Simulation summary

Formula	Space group	System	Theory	Density of states within about 0.4 eV of the Fermi level [states/eV per atom]
Al1 N2 Ni6 Tl1	#123	neutral point defect V$_{\mathrm{Ni}}$ (14-fold site), supercell of 40 atoms	r²SCAN	0.492
Al3 Pd5	#55	neutral point defect V$_{\mathrm{Pd}}$ (next to 5 Al and 7 Pd), supercell of 32 atoms	RPBE	0.326
Pt2 Se6 Sn1	#148	neutral point defect Pt$_{\mathrm{Se}}$, supercell of 36 atoms	optB88-vdW	0.190
Ga1 In1 N1 Sb1	#160	neutral point defect In$_{\mathrm{Ga}}$, supercell of 28 atoms	PBE+D3	0.241